Compound; Space group; Theory; Bulk modulus B [GPa]
MnTi3N4; Pm-3m; PBEsol; 283
BiO4Os; C2/c, monoclinic; r2SCAN; 103